Calculated properties

r²SCAN gives ZrNbO<sub>4</sub> in I4<sub>1</sub>md, tetragonal an interband ε<sub>2</sub> averaged over 800–2500 nm of 9.3.